{"compound": "product adduct in the gas-phase ligand-exchange reaction of MoF5 with AlH(CH3)2 to give MoHF4 and Al(CH3)2F", "system": "spin-1/2 state", "method": "PW6B95-D3(BJ)//ωB97X-D3(BJ) (ωB97X-V for some structures)", "remark": "not checked against measurements", "enthalpy change from the free reactants at 298 K [kJ mol⁻¹]": -228.6}
{"compound": "an intermediate of the gas-phase ligand exchange MoCp2Cl2 + Al(CH3)3 → Mo(CH3)Cp2Cl + Al(CH3)2Cl", "system": "singlet, whose only reacting bonds are the old Al-C and the new Al-Cl, off the path", "method": "PBE0-D3(BJ)//ωB97X-D3(BJ)", "remark": "not checked against measurements; spin-contaminated", "enthalpy change from the free reactants at 298 K [kJ mol⁻¹]": 4.5}
{"compound": "intermediate in the gas-phase ligand-exchange reaction MoHF5 + BH3 → MoH2F4 + BH2F", "system": "spin singlet, new bonds made and old ones not yet broken, off-path", "method": "ωB97M-V//ωB97X-D3(BJ)", "remark": "not checked against measurements", "enthalpy change from the free reactants at 298 K [kJ mol⁻¹]": -70.4}
{"compound": "gas-phase TiCl4 + GeH2 → Ti(GeH2Cl)Cl3 insertion intermediate", "system": "spin singlet, new bonds made and old ones not yet broken, off-path", "method": "r2SCAN-D4//ωB97X-D3(BJ)", "remark": "not checked against measurements", "enthalpy change from the free reactants at 298 K [kJ mol⁻¹]": -102.7}
{"compound": "initial complex formed between MoI4 and SiF2 in the gas phase en route to the insertion product Mo(SiF2I)I3", "system": "2S+1 = 3", "method": "PBE0-D3(BJ)//ωB97X-D3(BJ)", "remark": "not checked against measurements", "enthalpy change from the free reactants at 298 K [kJ mol⁻¹]": -18.8}
{"compound": "pre-reactive complex for gas-phase ligand exchange between ScBr3 and SiH(CH3)3 to form ScHBr2 and SiBr(CH3)3", "system": "S = 0", "method": "PBE0-D3(BJ)//ωB97X-D3(BJ)", "remark": "not checked against measurements", "enthalpy change from the free reactants at 298 K [kJ mol⁻¹]": -79.6}
{"compound": "reactant complex of the gas-phase protolysis Cu(dmap)2 + (CH3)2NNH2 → Cu(CH3N(CH3)NH)(dmap) + Hdmap", "system": "doublet; Hdmap: 1-dimethylamino-2-propanol, dmap: 1-dimethylamino-2-propoxide", "method": "PBE0-D3(BJ)//ωB97X-D3(BJ)", "remark": "not checked against measurements", "enthalpy change from the free reactants at 298 K [kJ mol⁻¹]": -45.9}
{"compound": "product adduct in the gas-phase ligand-exchange reaction of Mo(CH2CHCH2)4 with Si2H6 to give MoH(CH2CHCH2)3 and CH2CHCH2SiH2SiH3", "system": "S = 0", "method": "PBE0-D3(BJ)//ωB97X-D3(BJ)", "remark": "not checked against measurements", "enthalpy change from the free reactants at 298 K [kJ mol⁻¹]": -34.8}